[LDA] NTa2Zr (space group P4/nmm): reflectance at 589 nm = 53.38 %, refractive index at 589 nm = 2.460, extinction coefficient at 589 nm = 3.022, refractive index at 193 nm = 1.583, extinction coefficient at 193 nm = 2.293